Computed values

r2SCAN predicts that tetragonal CsH$_4$F$_5$ in I$\bar{4}$, tetragonal has a magnetization M of 0.00 μB/atom.